DFT results

HSE06-D3(BJ)//r2SCAN+rVV10 gives the reaction O-[C4H12NSi]* + Ru(EtCp)2 → O-Ru(EtCp)* + [C4H12NSi]EtCp (Ru(EtCp)2 = bis(ethylcyclopentadienyl)ruthenium) at a full inhibitor layer of bis(dimethylamino)dimethylsilane (bound by SiMe2(NMe2)2 + H* → SiC4H12N* + C2H7N; 2.1 per nm²), less one molecule per cell, on a-SiO2 slab with 4.1 surface OH per nm² (1.45 nm² cell) (remark: not checked against measurements; a higher saddle may lie on the way; an unconfirmed saddle; one patch of a glass that a learned potential made; the reference layer relaxed to a lower form; the slab has a lower form) an energy of the transition state with respect to the separated reactants of 3.21 eV and an activation energy Ea referenced to the adsorbed state of 4.25 eV.
HISS predicts that a Si dangling bond (backed by three C) with added H near the interface of nitrided SiO2 on the polar faces of 4H-SiC (0.7 Å into the 4H-SiC from interface 1, the Si face, (0001), of 4H-SiC against nitrided SiO2) (remark: one site in one model; a lower structure may be missing; the same calculation in HSE06 missed its lab check) has a H binding energy at fixed charge state q = 0 (free-atom reference, positive = bound) of 3.93 eV, a BE vs. free H atom (EF at 4H-SiC VB edge, positive = bound) of 2.11 eV, a binding energy relative to an isolated H atom with the Fermi level at midgap of 4H-SiC (positive = bound) of 3.93 eV and a H removal energy referenced to the free atom at EF = Ev + Eg of 4H-SiC (positive if bound) of 3.56 eV.
r2SCAN on r2SCAN+rVV10 geometries predicts that a C atom (bonded to 3 H and N; one of 6 alike) of gaseous tris(dimethylamino)(methyl)silane (SiMe(NMe2)3) (isolated molecule) has a Bader charge on C in the ground state of 0.40 e and a QTAIM charge of C in the presence of the core hole, including the hole's charge of -0.73 e.
r²SCAN gives the midway position of the rigid shift by 1/6[11-2] across (111) in a random face-centred cubic Ag0.833Mg0.167 alloy (without segregation) (remark: not checked against measurements) a generalised stacking-fault energy (GSFE) of 93.7 mJ/m².
HSE06-D3(BJ)//r2SCAN+rVV10 gives the reaction Zn* + 2 F* + 2 Al(CH3)3(g) → Zn vacancy + Zn(CH3)2(g) + 2 AlF(CH3)2(g) at a top Zn atom (originally bonded to 4 F and 1 O) on fluorinated w-ZnO(10-10) (11.9 F/nm²) (1.34 nm² cell) (remark: r2SCAN+rVV10 missed its lab check on which materials etch; the surface is metastable, as it has a lower form) an overall reaction energy per atom removed of 0.14 eV.
GGA-PBEsol gives F at the Σ7 symmetric tilt GB with (321) boundary plane and [-111] rotation axis in fcc Rh (one solute atom per 0.81 nm²) (remark: only its sign in r2SCAN was checked against measurements) a change in ideal work of separation per segregant atom, Rice-Wang thermodynamic model, segregant at its most favourable site on either fracture surface (negative if embrittling) of -3.17 eV.
r2SCAN+rVV10//rev-vdW-DF2 gives the reaction Ir(MeCp)(cod)(g) → Ir(s) + 37/4 C(s) + 19/4 CH4(g) (cod: 1,5-cyclooctadiene) (remark: this method missed its lab check, putting depositions too far uphill) an electronic energy change of the reaction, ΔE of -5.86 eV, a Gibbs reaction energy at 200 °C, all gases at 1 bar each of -8.53 eV, a Gibbs reaction energy at 300 °C, all gases at 1 bar each of -9.02 eV and a Gibbs reaction energy at 400 °C, all gases at 1 bar each of -9.50 eV.
r2SCAN-D4/SMD//B3LYP-D4 with 12 explicit outer waters gives the loss of H⁺ from [Ru(OH)(H2O)5]⁺ to give [Ru(OH)2(H2O)4] in water (remark: the same calculation in ωB97M-V/SMD missed its lab check; the method's mean absolute error on like measurements is 2.6 log units) a −log₁₀ Ka (T = 25 °C) of 7.5.
GGA-PBEsol gives wurtzite AlN alloyed with Li and P at 4.17% and 4.17% of the cation sites, respectively (stress-free, one quasi-random Al44Li2P2N48 cell) (remark: not checked against measurements) an a-axis lattice constant of 3.107 Å and a c-axis lattice constant of 4.975 Å.
LAK on r2SCAN geometries predicts that an O atom (bonded to 3 In; 3.36 Å from the defect) at interstitial H (charge +1; as a hydroxyl; nearest metals In at 2.5 Å, In at 2.7 Å, Zn at 2.8 Å, In at 2.9 Å and In at 3.0 Å) in amorphous mixed oxide of indium, gallium and zinc in the atomic proportions 5:1:3 (remark: such values missed their lab check; a learned potential made the glass) has a ¹⁷O C_Q of 5.65 MHz.
RPBE//r2SCAN+rVV10 gives the reaction Al(NMe3)2* + 3 F* → Al vacancy + AlF3(NMe3)2(g) at a top Al atom (originally bonded to 5 F) on fivefold-coordinated site on the α-AlF3 (01-12) surface (1.92 nm² cell) (remark: not checked against measurements; a state may be metastable) an E_des of the etch product of 0.95 eV.
harmonic transition-state theory on RPBE//rev-vdW-DF2 gives the reaction Si(CH3)3(OC(CH3)(CHC(CH3)(O)))* → acac* + Si(CH3)3* on Ru(0001) (acac: acetylacetonate) a base-10 logarithm of the per-site reverse rate constant in s⁻¹ at 300 °C and unit coverages of 1.3 and a base-10 logarithm of the reactive sticking coefficient at 300 °C of -21.9.
r2SCAN+rVV10//rev-vdW-DF2 predicts that the reaction SiOCH3* → CH3O* + Si* on Si-terminated HfSi(210) (axes b < c < a) (remark: the same calculation in rev-vdW-DF2 missed its lab check) has a reaction barrier measured from the adsorbed reactant of 0.50 eV.
r2SCAN+rVV10 on r2SCAN geometries predicts that an added Ir atom in organosilicate glass (SiCOH), methyl-to-silicon ratio 2:3 (Fermi level at mid-gap) (remark: not checked against measurements; the glass is a bond-switching model) has a stable charge state q of 0.00 e.
LAK on r2SCAN geometries predicts that an O atom (bonded to 1 In and 3 Zn; 3.87 Å from the defect) at interstitial H (charge +1; as a hydroxyl; nearest metals Zn at 2.2 Å, Zn at 2.4 Å, Zn at 2.4 Å, Ga at 2.6 Å and Zn at 2.8 Å) in amorphous mixed oxide of indium, gallium and zinc in the atomic proportions 1:3:6 (remark: such values missed their lab check; a learned potential made the glass; includes a lasting rearrangement of the glass) has a ¹⁷O C_Q of 2.49 MHz.
optB88-vdW on rev-vdW-DF2 geometries predicts that an ordered monolayer of the carboxylic acid C13H26O2 (R-COOH → RCOO* + ½ H2, R = dodecyl) on clean Cu(100) (5.26 molecules per nm², 2 per cell) (remark: this kind of calculation missed its lab check; such changes were mostly too negative; noisy by about 0.05 eV) has a WF shift vs. uncoated substrate of -0.73 eV.